Computed values

Q: What does r²SCAN give for GeSi2C3 in Cmc2_1?
A: The static dielectric constant ε0 is 10.2.

Task: estimate the r²SCAN result for MgBeS2 in I-42d.
Answer: static dielectric constant ε0 7.2

Q: What does r²SCAN give for lithium aluminum disulfide in Pna2_1?
A: The static dielectric constant ε0 is 6.5.

Q: What does r²SCAN give for BeZrN2 in P3m1?
A: The static dielectric constant ε0 is 43.7.